Computed values

compound  space group  system  method  remark  lowest plasmon energy ħω_p (highest-conductivity or averaged polarization) [eV]
orthorhombic SrNi2Al5  #71  -  r2SCAN, for the best-conducting or the mean polarisation  above a zero of ε1 at 1.89 eV that is too damped to count  14.36
tetragonal BaLa2O2  #139  wavelength: 555, thickness: 200  PBEsol, for the best-conducting or the mean polarisation  above a zero of ε1 at 0.78 eV that is too damped to count  10.38
cubic LiMgPtGe  #216  wavelength: 633, thickness: 10  PBEsol, for the best-conducting or the mean polarisation  -  1.95
orthorhombic Hf3SiN  #63  -  r2SCAN, for the best-conducting or the mean polarisation  above a zero of ε1 at 1.48 eV that is too damped to count  19.24